Crystal, Symmetry, System, Theory, Mean-field Curie temperature from energy mapping [K]
orthorhombic MnNdO₃, -, -, "r²SCAN+U fit to orders, mean field", 265
CrNiF₆, R3̄, -, "r²SCAN+U+rVV10 fit to orders, mean field", 74
ZnFe2O4, R3m, transition: Curie, "r²SCAN+U fit to orders, mean field", 541
MnBr₂, C2/m, transition: Curie, "r²SCAN+U fit to orders, mean field", 80
MoCrO₄, Cmmm, -, "r²SCAN+U fit to orders, mean field", 273
CoMnO3, R-3, -, "r²SCAN+U fit to orders, mean field", 277
VO₂, P2₁/c, transition: Curie, "r²SCAN+U fit to orders, mean field", 181
Cs2VO3, Cmcm, transition: Curie, "r²SCAN+U fit to orders, mean field", 127
KNiCrF6, F-43m, transition: Curie, "r²SCAN+U fit to orders, mean field", 141